Simulation summary

Task: estimate the vdW-DF2 result for Ca3AsBrCl2 (space group P4/mmm, no. 123).
Answer: harmonic average of the effective mass of holes over crystal directions 0.408 m_e, G_VRH 24.41 GPa, E_Hill 60.13 GPa, elastic stiffness coefficient c11 82.09 GPa and elastic stiffness coefficient c12 12.68 GPa

Q: What does HISS give for Cd8S2Te5Se (space group P1, no. 1)?
A: The harmonic average of the effective mass of holes over crystal directions is 0.356 m_e and the formation energy referenced to the Pmn21 phases of Cd4SSe3 and Cd4STe3 is 3.559 meV per atom.

Task: estimate the PBEsol+D3(BJ) result for Hg3SbI3 (space group Pm, no. 6).
Answer: harmonic average of the effective mass of holes over crystal directions 0.070 m_e

Q: What does TASK give for CsZnSb (space group P-6m2) (remark: doubtful)?
A: The harmonic average of the effective mass of holes over crystal directions is 0.149 m_e.

Task: estimate the PBEsol result for Ba3WO6 (tribarium tungstate) (space group C2/m, no. 12).
Answer: harmonic average of the effective mass of holes over crystal directions 1.786 m_e, G_VRH 23.75 GPa, E_Hill 66.03 GPa, Poisson's ratio (Hill) 0.390, longitudinal sound velocity vl (polycrystalline) 4.361 km s⁻¹ and aggregate shear-wave velocity VS 1.850 km s⁻¹

Task: estimate the r2SCAN result for MnHfF6 (space group P-1) (remark: doubtful).
Answer: harmonic average of the effective mass of holes over crystal directions 1.907 m_e

Task: estimate the r2SCAN result for Li2TlAsSe4 (space group I-42m, no. 121).
Answer: harmonic average of the effective mass of holes over crystal directions 0.486 m_e

Task: estimate the PBEsol result for BaAlGaTe4 (space group P-42m, no. 111).
Answer: harmonic average of the effective mass of holes over crystal directions 0.285 m_e, highest Γ-point phonon frequency of the simulation cell 325.2 1/cm, formation energy referenced to the P4/nbm phases of BaAl2Te4 and BaGa2Te4 1.077 meV per atom, G_VRH 14.19 GPa, E_Hill 35.76 GPa and Poisson's ratio (Hill) 0.260

Q: What does MS1 give for K2Ag2ThS4 (space group C2/m, no. 12) (remark: doubtful)?
A: The harmonic average of the effective mass of holes over crystal directions is 0.949 m_e.

Task: estimate the LDA+U result for Au2CaSiTe4 (space group I-42m, no. 121) (remark: doubtful: the gap is so narrow that the bands may be inverted).
Answer: harmonic average of the effective mass of holes over crystal directions 0.272 m_e

Task: estimate the PBEsol result for LiHg2TlSeS3 (space group Cm, no. 8).
Answer: harmonic average of the effective mass of holes over crystal directions 0.158 m_e, G_VRH 13.88 GPa, E_Hill 37.60 GPa, highest Γ-point phonon frequency of the simulation cell 371.0 1/cm, formation energy referenced to the I-42m phases of LiHg2TlS4 and LiHg2TlSe4 1.194 meV per atom and Poisson's ratio (Hill) 0.354

Q: What does AK13 give for CaSnN2 (space group I-42d, no. 122)?
A: The harmonic average of the effective mass of holes over crystal directions is 1.800 m_e.

Task: estimate the PBEsol result for LiBaAs (space group P63/mmc, no. 194).
Answer: harmonic average of the effective mass of holes over crystal directions 0.194 m_e, G_VRH 29.05 GPa, E_Hill 69.86 GPa, elastic stiffness coefficient c11 82.45 GPa and elastic stiffness coefficient c12 16.91 GPa

Task: estimate the rev-vdW-DF2 result for Rb2TlKH4 (space group Cmmm).
Answer: harmonic average of the effective mass of holes over crystal directions 0.652 m_e, G_VRH 9.77 GPa, E_Hill 24.70 GPa, Poisson's ratio (Hill) 0.264 and longitudinal sound velocity vl (polycrystalline) 2.828 km s⁻¹

Task: estimate the r2SCAN result for Ca2AlBiO6 (space group R3) (remark: doubtful).
Answer: harmonic average of the effective mass of holes over crystal directions 2.985 m_e

Q: What does r2SCAN give for Sb2OSeS (space group P1, no. 1) (remark: doubtful)?
A: The harmonic average of the effective mass of holes over crystal directions is 0.691 m_e.